Calculated properties

We ran rSCAN on MgCdTe2 in P4/mmm and found that its N(E) within ~0.2 eV of EF is 0.305 states/eV per atom and its average electron speed at the Fermi level is 3.550 10⁵ m/s.

When KRhF6 in R-3 (external pressure of 5 GPa) is calculated with DFT (PBEsol), the magnetization M is 0.2 μB per atom.